monoclinic ZrO2, Ba_Zr, net spin 1 μB at charge +1 and 0 μB at charge 0
functional: DD-r2SCAN
remark: the same atoms are lower as another defect; the host also self-traps holes; such values missed their lab check
vertical excitation energy from the VBM to the defect level, initial charge state +1: 2.60 eV

hydroxylated bixbyite In2O3(111) surface with a bridging OH density of 3.4 nm⁻², reaction O-H* + O-In(acac)2* → (O)2In(acac)* + Hacac (later ligand exchange; following O-H* + In(acac)3 → O-In(acac)2* + Hacac; the grafted In is bonded to one O and one OH of the surface), 1.78 nm² cell
functional: RPBE//r2SCAN+rVV10
remark: r2SCAN+rVV10 missed its lab check on barriers; a higher saddle may lie on the way; may be largely strain
forward reaction barrier, Ea,fwd: 2.17 eV
activation energy of the reverse reaction starting from the adsorbed products: 0.32 eV
overall activation energy, largest rise from any state to a later one, with desorption included: 2.17 eV

the gas-phase ligand exchange TiBr4 + Ga(CH3)3 → Ti(CH3)Br3 + Ga(CH3)2Br
functional: PW6B95-D3(BJ)//ωB97X-D3(BJ)
remark: not checked against measurements
singlet TS enthalpy at 298 K with respect to the isolated reactants (step 2 of 2): 3.6 kJ mol⁻¹

Ga-vacancy defect near the interface of a pseudomorphically strained Al0.25Ga0.75N epilayer on GaN(0001), 1.6 Å into the Al0.25Ga0.75N from interface 1, the Ga face, (0001), of GaN against Al0.25Ga0.75N, at a site bonded to 4 N
functional: TASK
remark: one site in one model; a metastable level in HSE06; the defect moves or rebonds away from this site; the same calculation in HSE06 missed its lab check
trap energy ET − EV for the +3/+2 transition, with respect to the GaN valence band: 0.47 eV

α-AlF3(01-12) with one added AlF3 unit, reaction Al* + F* + H2O(g) → Al(OH)* + HF(g) at the added Al atom (originally bonded to 5 F), 1.92 nm² cell
functional: HSE06-D3(BJ)//r2SCAN+rVV10
remark: not checked against measurements
reaction energy of ligand uptake: 0.04 eV

In-Ga-Zn oxide (amorphous, 1:3:6 metal atomic ratio), Zn atom (bonded to 4 O and 1 H; to 4 O without the defect; 1.85 Å from the defect) at an O vacancy holding one H (charge +1; as H on metal; the missing O was bonded to 2 Ga and 2 Zn; nearest metals Zn at 1.8 Å, Ga at 1.9 Å, Ga at 2.4 Å, Zn at 2.4 Å and Ga at 3.5 Å)
functional: r²SCAN
remark: such values missed their lab check; a learned potential made the glass
QCC C_Q for Zn-67: -16.5 MHz
quadrupolar asymmetry parameter ηQ: 0.50

gas-phase formation of Al(CH3)2Br and CH4 from Al(CH3)3 and HBr by protonolysis
functional: transition-state theory with Eckart tunneling on CCSD(T)//ωB97X-D3(BJ)
remark: the same calculation in ωB97M-V missed its lab check on rates; overstated, as the saddle lies below the reactants; its basis overbinds saddles with such heavy atoms, so the barrier is probably too low
log10 k_HPL at 100 °C (k in cm³/molecule/s): -13.6
log10 k_HPL at 200 °C (k in cm³/molecule/s): -13.4
log10 k_HPL at 300 °C (k in cm³/molecule/s): -13.3
log10 k_HPL at 400 °C (k in cm³/molecule/s): -13.1

In-Ga-Zn oxide (amorphous, 1:4:1 metal atomic ratio), O atom (bonded to 1 In and 2 Ga at 1.87 to 2.02 Å), defect-free, quenched sample 6
functional: r2SCAN with semicore states
remark: such values missed their lab check; a learned potential made the glass
C_Q(¹⁷O): 6.27 MHz

the aqueous oxidation of the Si-Si bond of Si(SiH3)(OH)2-SiH3 (a cluster model of silicon) by H2O2, 1 further explicit water, etchant at 1 mol/L, multistep oxidation
functional: ωB97M-V/SMD//B3LYP-D4
remark: this method missed its lab check; the change with temperature is unreliable
effective activation Gibbs energy at 80 °C (maximum rise above the lowest preceding minimum, reactants included): 116.7 kJ mol⁻¹
per-bond log10 TST rate (rate in s⁻¹) for 1 M etchant at T = 80 °C: -4.4

monoclinic HfO2(010) between W(110) electrodes with 5.6 more O per nm², W atom (bonded to 1 O at 2.04 Å and 10 W at 2.71 to 3.18 Å; bonded to the added O; 4.4 Å into the electrode from the electrode's other outer plane) at interstitial O (3.5 Å into the electrode from the electrode's outer plane) in a stack
functional: r2SCAN ΔSCF
remark: atoms' shifts narrowly missed their lab check; one small model of the interface
W 4f binding energy shift with respect to the same atom without the defect: 0.19 eV

Si2CN4 in Aea2, interstitial Pt
functional: DD-RSH-CAM
remark: a lower state may be missing; a charge may not be stable; a further charge may be stable; the carriers may be the host's own; this method missed its lab check
highest stable charge state: 3 e

the gas-phase silylation Rh(hfac)(CO)2 + SiH2Cl2 → Rh(SiHCl2)(CO)2 + Hhfac, Hhfac: hexafluoroacetylacetone (enol), hfac: hexafluoroacetylacetonate
functional: PBE0-D3(BJ)//ωB97X-D3(BJ)
remark: not checked against measurements; an atom bridges the metal and another atom in the product
enthalpy of reaction at 298 K: 84.1 kJ mol⁻¹

W2N in I41/amd, Mn_N
functional: optB86b-vdW on r2SCAN geometries
remark: not checked against measurements; the host's order may not be its lowest
solution energy of Mn relative to bulk Mn and N2: 4.73 eV

2H-phase WS2 (P63/mmc) with 4.17% Mo-for-W substitution (dopant concentration 7.7×10²⁰ cm⁻³), bulk layered crystal, periodic array of neutral dopants, at the undoped r2SCAN+rVV10 lattice, no spin-orbit coupling
functional: TASK on r2SCAN+rVV10 geometries
remark: not checked against measurements
energy of the conduction valley at 0.25 of the way from K to H relative to the band edge in the undoped host: 0.022 eV
change upon doping in the energy offset from the CBM of the conduction valley at fractional position 0.25 on the path from K to H: -0.011 eV

SiO2(101) (α-cristobalite, 4.9 single silanols/nm²), band of the O-H stretch of OH bonded to Mg and Si (one mode per cell) at the reacting site after the step Mg-O-H* + HfCl4 → Mg-O-HfCl3* + HCl (earlier: MgCp2 binds at O-H and loses Cp as CpH, then H2O replaces the grafted group's Cp with OH, releasing CpH), 1.6 nm² cell
functional: r2SCAN+rVV10
remark: the product may have lower forms
average length of the stretching bonds: 0.966 Å
Cartesian interatomic force constant along the bond: 48.2 eV/Å²

Si-Si bond of the silicon cluster model SiH3-SiH3 undergoing oxidation by HO2⁻ in aqueous solution, 1 further explicit water, etchant at 1 mol/L, multistep oxidation
functional: ωB97M-V/C-PCM//B3LYP-D4
remark: this method missed its lab check; with so few waters the barrier may be far off
effective activation Gibbs energy at 25 °C (maximum rise above the lowest preceding minimum, reactants included): 27.7 kJ mol⁻¹
per-bond log10 TST rate (rate in s⁻¹) for 1 M etchant at T = 25 °C: 7.9